P-3m1 Ni2In3(10-10) on P63mc GaN(10-10); r²SCAN+rVV10 with HSE06 band edges (remark: this method failed a lab check: a barrier's change between two metals on one substrate); Schottky barrier to the conduction band: 1.50 eV; Schottky barrier to the valence band: 1.70 eV
GeP (2L); r²SCAN+rVV10; energy per unit area required to separate the layers: 0.284 J/m^2; interlayer sliding stiffness: 32.5 GPa/nm; van der Waals gap (nucleus to nucleus): 1.83 angstrom
Fm-3m CaF2(111) on C2/m MnPS3(001); r²SCAN+rVV10 with HSE06 band edges; valence band lineup (CaF2 measured from MnPS3): -2.70 eV; conduction band lineup (CaF2 measured from MnPS3): 3.80 eV
Nd2PtSi3 in Fmmm; PBEsol (remark: 4f moments left out); net magnetization: 0.00 μ_B/atom
tetragonal Er2Ta3Ir15 in P4/mmm; r2SCAN; formation energy per atom: -0.69 eV atom⁻¹
Ti3AlN (100) [Pm-3m] on SrSnO3 (010) [Pnma]; r²SCAN+rVV10 with HSE06 band edges (remark: this method failed a lab check: a barrier's change between two metals on one substrate); Schottky barrier to the conduction band: 0.164 eV; Schottky barrier to the valence band: 3.41 eV
Co (100) [Fm-3m] on top of TiO2 (112) [I41/amd]; r²SCAN+rVV10; shortest interatomic distance across the interface: 1.94 angstrom; interface dipole potential step ΔV: -0.882 eV
Fm-3m Cu(111) on Pna21 MgSiN2(100); r²SCAN+rVV10 with HSE06 band edges (remark: this method failed a lab check: a barrier's change between two metals on one substrate); Schottky barrier to the conduction band: 3.16 eV; Schottky barrier to the valence band: 2.42 eV
NaF (100) [Fm-3m] on top of Bi12SiO20 (100) [I23]; r²SCAN+rVV10; work per unit area to separate the interface into two free surfaces: 0.424 J/m^2; shortest interatomic distance across the interface: 2.22 angstrom; interface dipole potential step ΔV: -0.689 eV
MgS (100) [Fm-3m]/BaO (100) [Fm-3m] heterojunction; r²SCAN+rVV10 with HSE06 band edges; valence band lineup (MgS measured from BaO): -0.954 eV; conduction band lineup (MgS measured from BaO): -0.346 eV
LiF (100) [Fm-3m]/SrSnO3 (010) [Pnma] heterojunction; r²SCAN+rVV10 with HSE06 band edges; valence band lineup (LiF measured from SrSnO3): -3.00 eV; conduction band lineup (LiF measured from SrSnO3): 5.27 eV
MoSe2 monolayer on a Sb (0001) electrode; r²SCAN+rVV10; unrelaxed interfacial cleavage energy: 0.266 J/m^2; out-of-plane spacing between the 2D layer and the electrode: 3.47 angstrom; contact work function: 4.23 eV; vacuum level change (sheet-covered minus bare surface): -0.0182 eV
Fm-3m Au(110) on I-42d CuAlTe2(110); r²SCAN+rVV10; shortest interatomic distance across the interface: 2.58 angstrom; interface dipole potential step ΔV: 0.193 eV
GaN (10-10) [P63mc]/TbVO4 (110) [I41/amd] heterojunction; r²SCAN+rVV10 with HSE06 band edges (remark: 4f levels left out); valence band lineup (GaN measured from TbVO4): 1.41 eV; conduction band lineup (GaN measured from TbVO4): 0.158 eV
Ni2Si on ZnS(110); r²SCAN with HSE06 band edges (remark: this method failed a lab check: a barrier's change between two contacts on one III–V crystal; this method failed a lab check: a barrier's change between two nitrides or other such compounds on Si or Ge); Schottky barrier to the conduction band: 1.27 eV; Schottky barrier to the valence band: 2.09 eV
ZnS (10-10) [P63mc] [4H polytype] on top of Bi2O2Se (101) [I4/mmm]; r²SCAN+rVV10; work per unit area to separate the interface into two free surfaces: 0.622 J/m^2; shortest interatomic distance across the interface: 2.42 angstrom; interface dipole potential step ΔV: 0.986 eV